Computed values

| Compound | Symmetry | Method | Result |
|---|---|---|---|
| α-Fe6Ga5 | - | DFT (r2SCAN) | elastic constant (C11) 250 GPa; elastic constant (C12) 98.0 GPa; elastic constant (C13) 81.3 GPa; elastic constant (C22) 199 GPa; elastic constant (C23) 99.6 GPa; elastic constant (C33) 211 GPa |
| C16H14CaO8 | C2/c | r2SCAN+rVV10 | elastic constant (C46) -0.2 GPa |
| SrCaRu2Si2 | P4mm, No. 99 | DFT (r2SCAN) | elastic constant (C11) 177 GPa; elastic constant (C12) 55.2 GPa; elastic constant (C13) 31.3 GPa; elastic constant (C33) 39.4 GPa; elastic constant (C44) 31.4 GPa; elastic constant (C66) 85.5 GPa |
| ZrAuGaAl | Pmmm, No. 47 | DFT (r2SCAN) | elastic constant (C44) 68.9 GPa; elastic constant (C55) 62.8 GPa; elastic constant (C66) 76.4 GPa |